* pristine molybdenum (110) substrate, surface Mo atom (bonded to 10 Mo, and to C of the adsorbate; 0.1 Å above the adsorbate-free surface's top heavy atom) beside intact adsorbed 1,3-dimethylimidazol-2-ylidene, coverage = 0.89/nm2: r²SCAN ΔSCF on r²SCAN+rVV10 geometries (remark: its lab check passed, but had no case like this) Mo 3d5/2 binding energy (referenced to the Fermi level, calibrated to one measured line) 227.73 eV, ΔBE(Mo 3d5/2) vs. the substrate peak -0.17 eV, initial-state Mo 3d5/2 chemical shift referenced to the substrate signal -0.10 eV, final-state (screening) contribution to the Mo 3d5/2 binding energy shift from the substrate line -0.07 eV